Simulation summary

With one-shot HSE06 on r²SCAN+rVV10 orbitals and geometries, we obtain for I41/amd TiO₂ (anatase) as a freestanding (101) slab 6 cation layers thick (2×1 cell, bare, 2 Nd on Ti sites and 1 O vacancy per 39 Å² cell, dopants in the outermost cation layer) (remark: not checked against measurements) a solution energy (taking up hexagonal Nd2O3 and giving off rutile TiO2) of 0.549 eV per Nd. Calculations on a vacuum-separated Hf₀.₅Zr₀.₅O₂ (001) slab containing 6 cation layers and constructed from the monoclinic structure (space group P21/c) (Hf and Zr alternating by plane, 2×1 in-plane cell, bare surfaces, substitutional Nd on Hf (2) and O vacancies (1) per 53 Å² cell, dopants in the middle of the film) with LDA on r²SCAN+rVV10 geometries (remark: not checked against measurements) yield a neodymium dissolution energy (hexagonal Nd₂O₃ in, monoclinic HfO₂ out) of 0.310 eV per Nd. With one-shot HSE06 on r²SCAN+rVV10 orbitals and geometries, we obtain for a free-standing (-111) film of 6 cation layers cut from monoclinic (P21/c) ZrO2 (bare, doped with 2 Nd for Zr and 1 O vacancy per 44 Å² cell, dopants in the second cation layer) (remark: not checked against measurements; includes a move of the O vacancy to the surface) a neodymium dissolution energy (hexagonal Nd₂O₃ in, monoclinic ZrO₂ out) of 0.239 eV per Nd.